r2SCAN+rVV10 run on a shorted capacitor of polar (Pca21) Hf0.5Zr0.5O2 (001) between V(111) electrodes, 8 cation planes thick, ordered alloy, bcc V strained to fit the film, abrupt single-domain model, polarization counted from cubic fluorite, planes counted from the interface that the polarization points away from (remark: not checked against measurements; an electrode reconstructed) finished: average cation charge from Bader analysis in cation layer 1 = 2.36 e, average cation charge from Bader analysis in cation layer 2 = 2.66 e, average cation charge from Bader analysis in cation layer 3 = 2.67 e, average cation charge from Bader analysis in cation layer 4 = 2.67 e, average cation charge from Bader analysis in cation layer 5 = 2.67 e, average cation charge from Bader analysis in cation layer 6 = 2.67 e
r2SCAN+rVV10 run on a shorted capacitor of polar (Pca21) Hf0.5Zr0.5O2 (001) between Mo(110) electrodes, 8 cation planes thick, ordered alloy, bcc Mo strained to fit the film, abrupt single-domain model, polarization counted from cubic fluorite, with Mg in place of all the outermost cations and 1 O removed for each outermost cation at its top interface, polarized away from the top interface, planes counted from the interface that the polarization points away from (remark: not checked against measurements; the film became distorted at an interface) finished: average cation charge from Bader analysis in cation layer 1 = 1.69 e, average cation charge from Bader analysis in cation layer 2 = 2.65 e, average cation charge from Bader analysis in cation layer 3 = 2.67 e, average cation charge from Bader analysis in cation layer 4 = 2.68 e, average cation charge from Bader analysis in cation layer 5 = 2.68 e, average cation charge from Bader analysis in cation layer 6 = 2.68 e
r2SCAN+rVV10 run on a shorted capacitor of polar (Pca21) Hf0.5Zr0.5O2 (001) between RuAl(110) electrodes, 8 cation planes thick, ordered alloy, CsCl-type RuAl strained to fit the film, abrupt single-domain model, polarization counted from cubic fluorite, with 1/2 O removed and 1/2 F added for each outermost cation at its top interface, polarized toward the top interface, planes counted from the interface that the polarization points away from (remark: not checked against measurements) finished: average cation charge from Bader analysis in cation layer 1 = 2.50 e, average cation charge from Bader analysis in cation layer 2 = 2.67 e, average cation charge from Bader analysis in cation layer 3 = 2.67 e, average cation charge from Bader analysis in cation layer 4 = 2.67 e, average cation charge from Bader analysis in cation layer 5 = 2.67 e, average cation charge from Bader analysis in cation layer 6 = 2.67 e
r2SCAN+rVV10 run on (0001)-oriented wurtzite Al0.67Sc0.33N between shorted (111)-oriented platinum electrodes, 8 cation planes thick, ordered alloy with zigzag chains of the rarer cation, fcc Pt strained to fit the film, abrupt single-domain model, with Sc in place of all the outermost cations at its top interface, polarized toward the top interface, planes counted from the interface that the polarization points away from (remark: not checked against measurements) finished: average cation charge from Bader analysis in cation layer 1 = 2.23 e, average cation charge from Bader analysis in cation layer 2 = 2.22 e, average cation charge from Bader analysis in cation layer 3 = 2.22 e, average cation charge from Bader analysis in cation layer 4 = 2.23 e, average cation charge from Bader analysis in cation layer 5 = 2.23 e, average cation charge from Bader analysis in cation layer 6 = 2.22 e
r2SCAN+rVV10 run on short-circuited Ir(110)/HfO2(001)/Ir(110) capacitor with a polar Pca2_1 film, 8 cation planes thick, fcc Ir strained to fit the film, abrupt single-domain model, polarization counted from cubic fluorite, polarized from bottom to top, with one O moved from the film's outermost layer into the electrode at the bottom interface, one per 79 Å², neutral cell, planes counted from the interface that the polarization points away from (remark: not checked against measurements) finished: average cation charge from Bader analysis in cation layer 1 = 2.55 e, average cation charge from Bader analysis in cation layer 2 = 2.65 e, average cation charge from Bader analysis in cation layer 3 = 2.65 e, average cation charge from Bader analysis in cation layer 4 = 2.65 e, average cation charge from Bader analysis in cation layer 5 = 2.66 e, average cation charge from Bader analysis in cation layer 6 = 2.66 e
r2SCAN+rVV10 run on wurtzite-type AlN(0001) capacitor with Ti-terminated TiN(111) electrodes at zero bias, 8 cation planes thick, rock-salt TiN strained to fit the film, abrupt single-domain model, with 2/3 N added for each outermost cation at its top interface, polarized toward the top interface, planes counted from the interface that the polarization points away from (remark: not checked against measurements) finished: average cation charge from Bader analysis in cation layer 1 = 2.39 e, average cation charge from Bader analysis in cation layer 2 = 2.40 e, average cation charge from Bader analysis in cation layer 3 = 2.40 e, average cation charge from Bader analysis in cation layer 4 = 2.40 e, average cation charge from Bader analysis in cation layer 5 = 2.40 e, average cation charge from Bader analysis in cation layer 6 = 2.40 e